First-principles data

Within PBEsol, monoclinic P21/c HfO<sub>2</sub> co-doped with Y (6.25%) and Mo (3.12%) on the cation sublattice (stress-free, one quasi-random Hf29Y2MoO64 cell) is found to have a mean static k value at fixed strain of 19.1, a smallest principal component of the clamped static dielectric tensor of 15.4, an intermediate principal low-frequency dielectric constant at constant strain, ionic plus electronic of 19.9 and a largest principal static ε<sub>r</sub> at constant strain of 22.2.